Simulation summary

formula & symmetry & case & functional & result & observed \\
\hline
NaGaGe2Se6 & Cc & - & r2SCAN+rVV10 & volumetric mass density 4.36 g/cm³; energy relative to the most stable decomposition products -5 meV/atom; crystal binding energy relative to isolated atoms 3.45 eV atom⁻¹ & - \\
Ba3Bi2O8 & C2/c & no spin & r2SCAN meta-GGA & volumetric mass density 6.61 g/cm³; crystal binding energy relative to isolated atoms 4.50 eV atom⁻¹ & - \\
SrCaTeSe & P6$_3$mc, no. 186 & - & r2SCAN+rVV10 & volumetric mass density 4.44 g/cm³; energy relative to the most stable decomposition products 62 meV/atom; crystal binding energy relative to isolated atoms 4.47 eV atom⁻¹ & - \\
Cu2S & P43212 & - & r2SCAN meta-GGA & volumetric mass density 6.05 g/cm³; energy relative to the most stable decomposition products 25 meV/atom; crystal binding energy relative to isolated atoms 3.78 eV atom⁻¹ & density = 5.93 g/cm³ (tetragonal, quenched high-pressure form, specific gravity); Cu2S (phase not stated): cohesive energy = 3.55 eV per atom (heats of formation) \\
Pb3ZnNb2O9 & Cm & - & r2SCAN meta-GGA & volumetric mass density 8.25 g/cm³; energy relative to the most stable decomposition products 32 meV/atom; crystal binding energy relative to isolated atoms 5.31 eV atom⁻¹ & - \\
gallium aluminum oxide GaAlO$_3$ & Pna2$_1$, no. 33 & - & r2SCAN+rVV10 & volumetric mass density 5.03 g/cm³; energy relative to the most stable decomposition products 28 meV/atom; crystal binding energy relative to isolated atoms 5.80 eV atom⁻¹ & - \\
gadolinium indium oxide Gd$_3$InO$_6$ & R$\bar{3}$, no. 148 & - & r2SCAN meta-GGA & volumetric mass density 7.53 g/cm³; energy relative to the most stable decomposition products 8 meV/atom; crystal binding energy relative to isolated atoms 6.39 eV atom⁻¹ & - \\
CuAlS$_2$ (copper aluminum sulfide) & P$\bar{4}$m2, no. 115 & - & r2SCAN+rVV10 & volumetric mass density 3.54 g/cm³; energy relative to the most stable decomposition products 13 meV/atom; crystal binding energy relative to isolated atoms 4.46 eV atom⁻¹ & CuAlS2 (chalcopyrite, I-42d): density = 3.47 g/cm³ \\